HSE06+D3 predicts that triclinic IBr3 (P-1) (P = 2 GPa) has a volume per atom of 31.7 Å3/atom.
DFT-r2SCAN predicts that orthorhombic Ga4InP4Sb (Imm2) (+1% (001) biaxial strain) has a strain energy of 1.743 meV/atom and a mean biaxial stress (tension positive) of 1.234 GPa.
MACE-MPA-0 (machine-learned potential) gives NaPtO6I (P312) a bulk modulus of 45 GPa.
BEEF-vdW predicts that monoclinic Cr5ScN6 (C2/m) (P = 4 GPa) has an electronic density of states near the Fermi level (within about 0.4 eV) of 0.612 states/eV per atom, a degree of spin polarisation around EF of 66.76 % and a max. atomic spin moment ms of 2.608 μ_B.
PET-OMat-S (machine-learned potential) predicts that MoV2N (P4/nmm) has a volume per atom of 11.7 Å3/atom.
DFT-PBEsol predicts that AgCu8 (I4/mmm) has a volume per atom of 12.0 Å3/atom.
HSEsol gives rhombohedral CrB3 (R-3m) (fixed MoB3 cell) a computed energy gap of 0.00 eV.
PET-OMat-S (machine-learned potential) predicts that orthorhombic Au3W (Pmmn) has a bulk modulus of 173 GPa.
DFT-PBEsol gives elpasolite ScNaCs2Cl6 (+2% (001) biaxial strain) (remark: doubtful: the result may have an error that comes from the set-up or the analysis) an electron band mass of 2.81 m0.
DFT-r2SCAN predicts that rhombohedral Ga7As5Sb2 (R3m) has a theoretical density of 5.362 g/cm3, an average nearest-neighbour interatomic distance of 2.484 Å, an a-axis lattice constant of 4.105 Å, a lattice constant c of 70.41 Å and an average of the 4 shortest interatomic distances from the Ga site of 2.515 Å.
DFT-r2SCAN predicts that tetragonal P3Cl14Br (I4/m) (uniaxially strained by -1% along [110]) has an electron band mass of 0.86 m0.
DFT-PBEsol predicts that La4RhAg3 (Pmm2) (-2.25% biaxial strain in the (100) plane, other dimensions held) has a computed energy gap of 0.00 eV.
DFT-r2SCAN predicts that Zr2SnC MAX phase (P63/mmc) has an elastic stiffness coefficient c33 of 258.0 GPa, an elastic stiffness coefficient c44 of 93.88 GPa, a Poisson's ratio (Hill) of 0.233, an aggregate compressional wave velocity VP of 5.977 km/s, a S-wave velocity of the polycrystalline material of 3.526 km/s and a Debye temperature from elastic constants of 443.1 K.
DFT-PBEsol gives tetragonal HgSn4SeTe4 (I4mm) a volume per atom of 29.4 Å3/atom.
PBEsol+U gives trigonal UCs2I6 (P-3m1) a magnetic moment of 0.22 μ_B/atom.
DFT-PBEsol predicts that tetragonal Zn2CdMg2Se5 (I-4m2) has a Debye temperature from elastic constants of 234.0 K.